Simulation summary

Task: estimate the DFT (r2SCAN) result for a substitutionally disordered alloy of (AgxCu1−x)2CdSiS4 (x = 0.25) [Pmn21, orthorhombic].
Answer: mean nearest-neighbor Ag–S bond distance 2.51 angstrom and mean nearest-neighbor Cu–S bond distance 2.31 angstrom

Q: What does r2SCAN+rVV10 give for a substitutionally disordered alloy of HgTe1−xSx (x = 0.257) [F-43m, cubic]?
A: The mean nearest-neighbor Hg–Te bond distance is 2.82 angstrom and the mean nearest-neighbor Hg–S bond distance is 2.59 angstrom.

Task: estimate the DFT (r2SCAN) result for a random alloy of Al0.631Ga0.369P [F-43m].
Answer: mean nearest-neighbor Al–P bond distance 2.37 angstrom and mean nearest-neighbor Ga–P bond distance 2.37 angstrom

Q: What does r2SCAN+U give for a substitutionally disordered alloy of FexAl1−xBO3 (x = 0.5) [R-3c, rhombohedral]?
A: The mean nearest-neighbor Fe–O bond distance is 2.03 angstrom and the mean nearest-neighbor Al–O bond distance is 1.94 angstrom.